Computed values

We ran r²SCAN with HSE06 band edges + a hydrogenic model with r²SCAN's band mass on a Cl atom occupying a C lattice site in 3C-silicon carbide (under the most favourable growth conditions for the dopant, Δμ_Cl = -1.8 eV and Δμ_C = -0.59 eV relative to the elemental phases) (remark: not converged with the cell's size; not checked against measurements) and found that its formation energy (charge 0, Fermi level at VBM) is 6.54 eV. When an adlayer of SiH3 on Si-terminated tetragonal WSi2(112) (1.24 nm² cell) is calculated with rev-vdW-DF2 (remark: at best metastable in rev-vdW-DF2), the work function at a coverage of 0.8 per nm² is 4.64 eV and the Bader net charge per adsorbed species (mean) at 0.8/nm² is 0.06 e. When Mg replacing one Ni atom in the topmost atomic layer of the Ni-terminated (100) surface of δ-Ni<sub>2</sub>Si (indexed with b < a < c) is calculated with BEEF-vdW on rescaled rev-vdW-DF2 geometries (remark: the same calculation in rev-vdW-DF2 missed its lab check on pure metals; the clean slab may be magnetic; run without spin, though it may be magnetic), the formation energy of substitutional Mg on the Ni site, referenced to solid Mg and ferromagnetic solid Ni is -0.33 eV. We ran RPBE//rev-vdW-DF2 on antifluorite dirhodium phosphide (remark: not checked against measurements) and found that its heat of formation at 298 K from solid rhodium and black phosphorus, with harmonic phonons is -0.757 eV/atom. When a C atom (in C2H6ClSi; bonded to 3 H and Si; one of 2 alike) of reacted SiMe2Cl2 (split into C2H6ClSi (on Al and Ni) and Cl (on Al and Ni)) on bare, unpassivated (110) NiAl (adsorption density 1.08 nm⁻²) is calculated with PBEsol ΔSCF on r²SCAN+rVV10 geometries (remark: not checked against measurements; other products may be lower), the core-level C 1s binding-energy shift (relative to C bonded to 3 H and Si in gaseous SiMe2Cl2, after adding the adsorbate-free surface's work function) is -1.94 eV. When an S atom (in FS; bonded to F, and to 3 W of the surface) of reacted SF6 (split into FS (on W) and 5 × F (on W)) on clean W(110) (adsorption density 0.88 nm⁻²) is calculated with r²SCAN ΔSCF on r²SCAN+rVV10 geometries (remark: not checked against measurements; other products may be lower), the S 2p3/2 CLS relative to S coordinated to 6 F in an isolated SF<sub>6</sub> molecule, with the pre-adsorption surface work function added is -12.46 eV, the S 2p3/2 BE shift due to initial-state effects, relative to S with bonds to 6 F in SF<sub>6</sub> vapor, with the adsorbate-free surface's WF added is -8.04 eV and the core-hole relaxation component of the sulfur 2p3/2 binding energy shift relative to S bonded to 6 F in an isolated SF<sub>6</sub> molecule, vacuum-aligned by adding the work function of the adsorbate-free slab is -4.42 eV. We ran HSE06 on r²SCAN geometries on an In atom (neighbours O at 2.08, 2.10, 2.14, 2.20 and 2.25 Å; nearest metal Zn at 3.11 Å; 5.16 Å from the defect) at an O vacancy (charge +1; the missing O was bonded to 2 In and 2 Zn; nearest metals In at 1.7 Å, Zn at 2.2 Å, Zn at 2.5 Å, In at 2.6 Å and Zn at 2.9 Å) in non-crystalline In-Zn oxide of metal composition In:Zn = 1:2 (remark: a learned potential made the glass; it may ionize in a larger cell; this form is never the stable one in HSE06) and found that its site-projected s spin magnetisation (PAW sphere) is 0.001 electrons, its p-orbital spin population in the atom's PAW sphere is 0.000 electrons and its d-projected spin population within the atomic PAW sphere is 0.000 electrons. We ran r2SCAN meta-GGA on an extra In atom in hydrogenated amorphous silicon nitride (SiN:H) with 20% H (charge +1, mean over cells' lowest sites) (remark: this method missed its lab check; the glass is a bond-switching model; the guest binds to a flaw of the glass in some cells) and found that its shortest interatomic distance from In is 2.42 Å. When single Cu atom on Te-deficient freestanding monolayer 1H-MoTe<sub>2</sub>, one Te atom removed from the top surface is calculated with rev-vdW-DF2 on r²SCAN+rVV10 geometries (remark: the same calculation in r2SCAN+rVV10 missed its lab check), the binding strength at the deepest site, measured from the isolated atom (positive if bound) is 3.31 eV and the energy of the lowest-energy site referenced to the adatom on the pristine sheet is -2.01 eV. When F substituting for one Ti atom at a depth of 4.2 Å in Al-terminated γ-TiAl(110) (Miller indices refer to the four-atom cell, F relaxes away from the lattice site) is calculated with rev-vdW-DF2, the F height above the topmost atoms of the clean surface is -3.47 Å, the shift of F from its lattice site is 1.07 Å, the shortest F–Al distance is 1.94 Å, the shortest F–Ti distance is 2.18 Å, the Bader effective charge of F is -0.95 e and the maximum relaxation distance of any host atom is 0.14 Å. When a C atom (bonded to O and Co; one of 2 alike) of intact adsorbed CoCp(CO)2 on Al<sub>2</sub>O<sub>3</sub> (amorphous, 7.2 surface OH per nm²) (adsorption density 0.90 nm⁻²) is calculated with r²SCAN on r²SCAN+rVV10 geometries (remark: one small patch, and a learned potential made the glass; the surface is metastable, as it has a lower form), the Q<sub>Bader</sub> of C (ground state) is 0.98 e, the C Bader charge (core-hole state, incl. hole charge) is 0.42 e, the adsorbate's uptake of Bader electrons in response to core ionisation (overstates the charge transfer) is 0.08 and the highest minus lowest initial-state C 1s core-level shift (CLS) among like atoms is 0.31 eV. We ran ωB97X-D3(BJ) on the product-side complex on the gas-phase ligand-exchange pathway from ZrF<sub>4</sub> + Si<sub>2</sub>H<sub>6</sub> to ZrHF<sub>3</sub> + SiH<sub>3</sub>SiH<sub>2</sub>F (spin multiplicity 1) and found that its zirconium–fluorine distance for the bond that the reaction cleaves is 2.33 Å, its Zr–F Mayer BO (bond cleaved in the reaction) is 0.20, its silicon–hydrogen distance for the bond that the reaction cleaves is 2.59 Å, its Si–H Mayer BO (bond cleaved in the reaction) is 0.04, its Zr-H bond distance (bond that forms during the reaction) is 1.88 Å and its Mayer bond order (MBO) of the Zr–H bond created during the reaction is 0.86. We ran r²SCAN+rVV10 on the reaction Ge2H6(g) → Ge2H5* + H* (dissociative adsorption; Ge2H5 goes to the Ge atom and H to the Si atom) at the two atoms of one dimer (bare Si and bare Ge) on clean Si(001)-2×1 (2.36 nm² cell) and found that its Ge-Ge bond length of the newly formed bond in the product is 2.42 Å and its new H-Si bond length in the product is 1.49 Å. We ran transition-state theory on ωB97M-V//r²SCAN+rVV10 on the reaction O-H* + HfCp(NMe2)3 → O-Hf(C5H5)(NMe2)2* + HNMe2 (HfCp(NMe2)3 = (cyclopentadienyl)tris(dimethylamido)hafnium) at a full inhibitor layer of benzenethiol (bound by PhSH + OH* → C6H5S* + H2O; 4.2 per nm²), less one molecule per cell, on a-HfO<sub>2</sub> with an OH site density of 6.7 sites/nm² (cell footprint 1.19 nm², gas pressure set to 10 Pa) (remark: not checked against measurements; a surface atom is drawn up, over an unknown barrier; from a constrained structure, not a true saddle; one patch of a glass that a learned potential made; the true top may be higher; with estimated vibrations) and found that its E<sub>a</sub>(from adsorbed state, 250 °C) in the Arrhenius rate law is 0.80 eV, its log10 of the forward rate constant from the adsorbed state (s⁻¹) at 250 °C is 0.4, its log10 of the back-reaction rate constant in s⁻¹ at 250 °C is 6.3 and its log10 of the reactive sticking coefficient at 250 °C is -9.2. We ran ωB97M-V//r²SCAN+rVV10 on the reaction Hf* + 4 F* + Sn(acac)2(g) → HfF3(acac)(g) + SnF(acac)(g) at the added Hf atom (originally bonded to 6 F) on (100) HfF<sub>4</sub> with one additional HfF<sub>4</sub> unit (periodic surface cell, 1.52 nm² in area) (remark: r2SCAN+rVV10 missed its lab check on which materials etch) and found that its overall reaction energy per removed atom is 1.64 eV. We ran LAK on r²SCAN geometries on a Ga atom (bonded to 5 O; 3.35 Å from the defect) at an O vacancy holding one H (charge -1; as H on metal; the missing O was bonded to 3 Ga; nearest metals Ga at 1.7 Å, Ga at 1.9 Å, Ga at 2.2 Å, Ga at 2.7 Å and Ga at 3.2 Å) in amorphous Ga2O3 (remark: such values missed their lab check; a learned potential made the glass; metals trap two of the electrons, and in HSE06 such forms are almost never as stable as charge +1) and found that its C_Q(⁷¹Ga) is 25.6 MHz.